Computed values

HSE06 on r²SCAN geometries predicts that SiGe (space group F-43m) doped with Al to 1.5×10²¹ cm⁻³ (6.25% substitution of Si) (neutral dopants arranged periodically in an ordered alloy, fixed undoped r2SCAN cell, without spin-orbit interaction) (remark: not checked against measurements) has a dopant scattering potential for holes (rms matrix element times cell volume, between states 0.80 Å⁻¹ apart and 0.36 eV from the band edge) of 88 eV Å³. LAK on r²SCAN geometries predicts that Si (Fd-3m) with In on 0.463% of the Si sites (2.3×10²⁰ cm⁻³) (periodic array of neutral dopants, at the undoped r2SCAN lattice, no spin-orbit coupling) (remark: not checked against measurements) has a dopant scattering potential for holes (rms matrix element times cell volume, between states 0.39 Å⁻¹ apart and 0.12 eV from the band edge) of 210 eV Å³. r2SCAN predicts that SiGe (F-43m) with B on 3.12% of the Si sites (7.3×10²⁰ cm⁻³) (ordered alloy, periodic array of neutral dopants, at the undoped r2SCAN lattice, no spin-orbit coupling) (remark: not checked against measurements) has a dopant scattering potential for holes (rms matrix element times cell volume, between states 0.57 Å⁻¹ apart and 0.34 eV from the band edge) of 29 eV Å³. TASK on r²SCAN geometries predicts that Al-doped Si3Ge (P-4m2, 2.08% of Ge sites substituted, 2.5×10²⁰ cm⁻³) (neutral dopants arranged periodically in an ordered alloy, fixed undoped r2SCAN cell, without spin-orbit interaction) (remark: not checked against measurements) has a dopant scattering potential for holes (rms matrix element times cell volume, between states 0.40 Å⁻¹ apart and 0.08 eV from the band edge) of 220 eV Å³. LAK on r²SCAN geometries predicts that SiGe:Al (F-43m, N_Al = 3.7×10²⁰ cm⁻³, 1.56% of Si sites) (neutral dopants arranged periodically in an ordered alloy, fixed undoped r2SCAN cell, without spin-orbit interaction) (remark: not checked against measurements) has a dopant scattering potential for holes (rms matrix element times cell volume, between states 0.49 Å⁻¹ apart and 0.26 eV from the band edge) of 51 eV Å³. LAK on r²SCAN geometries predicts that InAs:Be (F-43m, N_Be = 6.6×10²⁰ cm⁻³, 3.7% of In sites) (periodic doping, neutral charge state, lattice vectors held at pristine r2SCAN+rVV10 values, SOC off) (remark: not checked against measurements) has a dopant scattering potential for holes (rms matrix element times cell volume, between states 0.60 Å⁻¹ apart and 0.28 eV from the band edge) of 5 eV Å³. LAK on r²SCAN geometries predicts that InP (space group F-43m) doped with Ge to 1.2×10²¹ cm⁻³ (6.25% substitution of P) (periodic doping, neutral charge state, lattice vectors held at pristine r2SCAN+rVV10 values, SOC off) (remark: not checked against measurements) has a dopant scattering potential for holes (rms matrix element times cell volume, between states 0.76 Å⁻¹ apart and 0.25 eV from the band edge) of 170 eV Å³. r2SCAN gives GaAs:Mg (F-43m, N_Mg = 6.9×10²⁰ cm⁻³, 3.12% of Ga sites) (neutral dopants arranged periodically, fixed undoped r2SCAN cell, without spin-orbit interaction) (remark: not checked against measurements) a dopant scattering potential for holes (rms matrix element times cell volume, between states 0.55 Å⁻¹ apart and 0.27 eV from the band edge) of 40 eV Å³. TASK on r²SCAN geometries gives cubic SiC (3C, F-43m) doped with 4.5×10²⁰ cm⁻³ In (0.926% of the C sites) (neutral dopants arranged periodically, fixed undoped r2SCAN cell, without spin-orbit interaction) (remark: not checked against measurements) a dopant scattering potential for holes (rms matrix element times cell volume, between states 0.48 Å⁻¹ apart and 0.05 eV from the band edge) of 79 eV Å³. TASK on r²SCAN geometries predicts that InAs (F-43m) with Mg on 3.7% of the In sites (6.6×10²⁰ cm⁻³) (periodic array of neutral dopants, at the undoped r2SCAN+rVV10 lattice, no spin-orbit coupling) (remark: not checked against measurements) has a dopant scattering potential for holes (rms matrix element times cell volume, between states 0.60 Å⁻¹ apart and 0.28 eV from the band edge) of 6 eV Å³. HSE06 on r²SCAN+rVV10 geometries gives 2H-MoS2 (P63/mmc) with a substitutional Ta_Mo density of 7.7×10²⁰ cm⁻³ (4.17% of the Mo sublattice) (layered bulk, periodic dopants (q = 0), undoped r2SCAN+rVV10 cell, w/o SOC) (remark: not checked against measurements) a dopant scattering potential for holes (rms matrix element times cell volume, between states 0.66 Å⁻¹ apart and 0.62 eV from the band edge) of 110 eV Å³. HSE06 on r²SCAN geometries predicts that Si3Ge (P-4m2) with Al on 6.25% of the Ge sites (7.5×10²⁰ cm⁻³) (ordered alloy, periodic array of neutral dopants, at the undoped r2SCAN lattice, no spin-orbit coupling) (remark: not checked against measurements) has a dopant scattering potential for holes (rms matrix element times cell volume, between states 0.57 Å⁻¹ apart and 0.32 eV from the band edge) of 81 eV Å³. HSE06 on r²SCAN geometries predicts that InAs (F-43m) with Mg on 3.12% of the In sites (5.6×10²⁰ cm⁻³) (periodic array of neutral dopants, at the undoped r2SCAN+rVV10 lattice, no spin-orbit coupling) (remark: not checked against measurements) has a dopant scattering potential for holes (rms matrix element times cell volume, between states 0.52 Å⁻¹ apart and 0.24 eV from the band edge) of 15 eV Å³. TASK on r²SCAN geometries predicts that InP:Be (F-43m, N_Be = 7.3×10²⁰ cm⁻³, 3.7% of In sites) (periodic doping, neutral charge state, lattice vectors held at pristine r2SCAN+rVV10 values, SOC off) (remark: not checked against measurements) has a dopant scattering potential for holes (rms matrix element times cell volume, between states 0.62 Å⁻¹ apart and 0.28 eV from the band edge) of 5 eV Å³. HSE06 on r²SCAN+rVV10 geometries predicts that 2H-WS2 (P63/mmc) with a substitutional Nb_W density of 5.7×10²⁰ cm⁻³ (3.12% of the W sublattice) (layered bulk, periodic dopants (q = 0), undoped r2SCAN+rVV10 cell, w/o SOC) (remark: not checked against measurements) has a dopant scattering potential for holes (rms matrix element times cell volume, between states 0.57 Å⁻¹ apart and 0.52 eV from the band edge) of 110 eV Å³. TASK on r²SCAN geometries gives Si (Fd-3m) with B on 0.781% of the Si sites (3.9×10²⁰ cm⁻³) (periodic array of neutral dopants, at the undoped r2SCAN lattice, no spin-orbit coupling) (remark: not checked against measurements) a dopant scattering potential for holes (rms matrix element times cell volume, between states 0.50 Å⁻¹ apart and 0.23 eV from the band edge) of 18 eV Å³.